Calculated properties

compound	symmetry	theory	result	experiment
FeAl	Imma	DFT-r2SCAN	modulus of elasticity in shear 78.3 GPa; E-modulus 198 GPa; Poisson's ratio 0.26; D_calc 5.39 g/cm3; B 138 GPa; universal anisotropic index 2.8	FeAl (B2, Pm-3m): bulk modulus 152 GPa; FeAl (Pm-3m): density 5.6 g/cm³; FeAl (ordered bcc, Pm-3m): Young's modulus 263 GPa
PdHf2H2	I4/mmm	DFT-r2SCAN	orbital-resolved DOS at E_F for Hf 5d (eV⁻¹ per Hf atom) 1.34; orbital-resolved DOS at E_F for Pd 4d (eV⁻¹ per Pd atom) 0.41; orbital-resolved DOS at E_F for H 1s (eV⁻¹ per H atom) 0.043	-
RbH2AsO3Se	Cm	DFT-r2SCAN	shortest H–O bond length 1.01 angstrom; shortest As–O bond length 1.68 angstrom; shortest As–Se bond length 2.23 angstrom; shortest Rb–O bond length 3.07 angstrom	-
CuAl	Pmma	DFT-r2SCAN	ratio of absorption cross-section to particle volume for a small sphere suspended in water at wavelengths of 400 to 700 nm 7.1 μm²/μm³; ratio of absorption cross-section to particle volume for a small sphere suspended in water at wavelengths of 700 to 1350 nm 3.3 μm²/μm³	-
Ni4SrGeP2	P4/mmm	DFT-r2SCAN	ratio of absorption cross-section to particle volume for a small sphere suspended in water at wavelengths of 400 to 700 nm 30 μm²/μm³; ratio of absorption cross-section to particle volume for a small sphere suspended in water at wavelengths of 700 to 1350 nm 6.2 μm²/μm³	-
RaCl2·H2O	Pnma	DFT-r2SCAN	average Ra Bader charge 1.68 e; average O Bader charge -1.24 e; average H Bader charge 0.61 e; average Cl Bader charge -0.82 e	-
PuLa3Tl4S8	R-3m	r2SCAN+rVV10	number of electrons in occupied 6d states per Pu atom 2.0; number of electrons in occupied 5f states per Pu atom 5.3; normalized first moment of the occupied Pu 5f projected density of states about the VBM -0.59 eV; number of electrons in occupied 3p states per S atom 4.6; normalized first moment of the occupied S 3p projected density of states about the VBM -2.58 eV	-
Ga2Zn2Au7	C2/m	DFT-r2SCAN	plasma energy ħω_p 4.85 eV; square root of the mean-square Fermi velocity 7.45 ×10⁵ m/s; product of electrical resistivity ρ and carrier mean free path λ 16.7 ×10⁻¹⁶ Ω m²; minimum plasma energy ħω_p 4.44 eV; largest principal plasma frequency 5.26 eV; best-axis ρλ 15.2 ×10⁻¹⁶ Ω m²	-
Zn3AgPt4La2	P-4m2	DFT-r2SCAN	ħω_p (intraband, unscreened) 3.97 eV; ħω of the lowest plasmon 10.58 eV; plasmonic quality factor −ε_1/ε_2 at 633 nm 0.36; α_s (opaque sample) 40 %; luminous transmittance of a 10 nm thick film 34 %; hyperbolic bandwidth 0.00 eV	-
AlRu3Sc2	P63/mmc	DFT-r2SCAN	average Sc Bader charge 1.54 e; average Ru Bader charge -1.53 e; average Al Bader charge 1.50 e	-
NiPd2O6Se	C2/c	r2SCAN+U	elastic constant C46 -10.1 GPa	-
ZnAgRbCl4	P21/m	r2SCAN+rVV10 shifted to the HSE06 gap	threshold energy for direct absorption of 1 per micrometer 5.06 eV; calculated onset–gap separation (E_onset − E_gap) 0.50 eV; threshold energy for direct absorption of 10 per micrometer 6.24 eV; direct contribution to the absorption coefficient at 589 nm 0.00 per μm; ideal PCE at 0.5 μm absorber thickness (direct transitions only) 0.0 %	-